We ran SevenNet-l3i5 (machine-learned potential) on magnesium zinc cadmium oxide (Mg8ZnCdO10) (R-3m) (remark: doubtful: the cell and its end members may not have kept one structure) and found that its energy of mixing ΔE_mix (reference states: Mg4ZnO5 and Mg4CdO5, both in space group R-3m) is 0.574 meV per atom.